Computed values

PdAuZn₂ intermetallic [P4/mmm], (100) slab, half a layer of Zn termination above PdAu
functional: r²SCAN
specific surface energy: 1.3 J/m2

Sr₃V₂O₃S₄ [P6₃], (12-30) slab, Sr (out of Sr₂O) termination above O, S, O (out of OS), S (out of OS), VS, SrO (out of Sr₂O) and S
functional: r²SCAN
calculated surface bandgap Eg: 0.00 eV

ZnSc2S4 [Fd-3m], interstitial S
functional: r2SCAN with HSE06 band edges
zero-phonon energy for electron capture at a centre of charge +1: 1.13 eV
Franck–Condon relaxation energy on electron trapping by the +1 charge state: 0.45 eV
average phonon energy ⟨ħω⟩ for electron trapping at a defect of charge +1: 34 meV
Huang–Rhys factor (lower bound) for electron capture in the +1 charge state: 13.0
classical NMP barrier (e⁻ capture, initial charge state +1): 0.26 eV
peak emission energy Eem for electron capture at charge +1 (if radiative): 0.69 eV

La₃HfBi₅ intermetallic [P6₃/mcm], (10-10) slab, La termination above Bi
functional: r2SCAN+rVV10
work function φ: 3.4 eV

LN-type zinc metatitanate, Oᵢ, optimal growth conditions for forming the defect
functional: r2SCAN with HSE06 band edges
defect formation energy with EF halfway between the VBM and CBM: 3.32 eV

C₅H₈CuO₅ [P2₁/c]
functional: r2SCAN+rVV10
single-layer total magnetization: 1 μB per formula unit
overall nucleus-to-nucleus thickness of the 2D sheet: 8.72 Å
layer-to-layer distance in the crystal: 8.28 Å
min. interlayer contact length: 2.24 Å

SrCuSF [P4/nmm], Mg_Cu
functional: r2SCAN with HSE06 band edges
number of unpaired electrons in the +1 charge state: 0.00
number of unpaired electrons in the 0 charge state: 1
number of unpaired electrons in the -1 charge state: 0.00

monoclinic gallium oxide, C_O–Hᵢ center
functional: HSE
Eb (C_O× + Hᵢ• ⇌ (C_O-Hᵢ)•, positive if bound): 0.11 eV
Eb (C_O′′ + Hᵢ• ⇌ (C_O-Hᵢ)′, positive if bound): 2.52 eV

Pb₂(BO₃)Br [P321], Hᵢ, optimal growth conditions for forming the defect
functional: r2SCAN with HSE06 band edges
energy of formation for net charge +1 with the electron chemical potential at the VBM: -0.96 eV
energy of formation for net charge 0 with the electron chemical potential at the VBM: 2.22 eV
energy of formation for net charge -1 with the electron chemical potential at the VBM: 4.47 eV

Ba₂SiSe₄ [P2₁/m], Se_Si, optimal growth conditions for forming the defect
functional: r2SCAN+rVV10 with HSE06 band edges
remark: further charges may be stable
energy of formation for net charge -4 with the electron chemical potential at the VBM: 9.11 eV

Mg4Nb2O9 [P-3c1], interstitial Mg
functional: r2SCAN with HSE06 band edges
remark: further charges may be stable
number of unpaired electrons in the +2 charge state: 0.00
number of unpaired electrons in the +1 charge state: 1
number of unpaired electrons in the 0 charge state: 2

Sb₈Te₃ [R-3m]
functional: r2SCAN+rVV10
dNN(Sb–Sb): 2.91 Å
distance between the nearest antimony and tellurium atoms: 3.01 Å

chalcopyrite ZnSnN2 [I-42d], (101) surface, ending in half a plane of N over Zn, N and Sn
functional: r²SCAN
specific surface energy: 2.2 J/m2

pyrochlore yttrium pyrogermanate [Fd-3m], Al_Ge
functional: r2SCAN with HSE06 band edges
remark: further charges may be stable
number of unpaired electrons in the +1 charge state: 0.00
number of unpaired electrons in the 0 charge state: 1
number of unpaired electrons in the -1 charge state: 0.00

barium molybdate (BaMoO₄) [C2/m], (001) slab, BaO₂ (out of BaO₃) termination above 2 O, from the bulk band edges
functional: HSE
electron affinity χ: 2.0 eV

Bi2Se3 [C2/m], (100) surface, ending in Se over Bi and Se, from the bulk band edges
functional: r2SCAN+rVV10
IP: 5.6 eV

bismuth oxide (Bi₂O₃) [P2₁/c], N_O, on the 4e position, fractional coordinates 0.22, 0.05, 0.34
functional: HSE
remark: further charges may be stable
transition level (3+/-) above Ev: 1.16 eV
transition level (3+/-) below Ec: 2.18 eV

zinc indium sulfide (Zn₃In₂S₆) [P3m1]
functional: r2SCAN+rVV10
overall nucleus-to-nucleus thickness of the 2D sheet: 15.71 Å
lattice strain on going from bulk to free-standing monolayer: -0.4 %
layer-to-layer distance in the crystal: 18.16 Å
min. interlayer contact length: 3.31 Å

Sc₀.₅Y₀.₅Si [Cmcm], random solid solution
functional: r²SCAN
atomic volume: 20 Å3/atom

BaVO₂(SeO₃)F [Pbca], (100) slab, O (out of BaO) termination above Se, O, 2 O, Ba (out of BaO), F, V, O, O, V, F and BaO
functional: r²SCAN
calculated surface bandgap Eg: 3.34 eV

B1 yttrium monotelluride, (110) slab, half a layer of YTe termination above YTe
functional: r2SCAN+rVV10
mean in-plane tensile surface stress: 1.1 N/m

strontium subnitride (Sr₂N) [R-3m]
functional: r2SCAN+rVV10
distance between the nearest strontium and nitrogen atoms: 2.59 Å

aluminum nitride (AlN) [P4₂/mnm]
functional: r2SCAN with HSE06 band edges
remark: only lower bounds
p-type limit of EF − EV: 0.35 eV
n-type Fermi-level limit below the conduction band edge: -0.65 eV

L10 CoNi [P4/mmm], (100) slab, Ni termination above Co
functional: r²SCAN
work function φ: 4.4 eV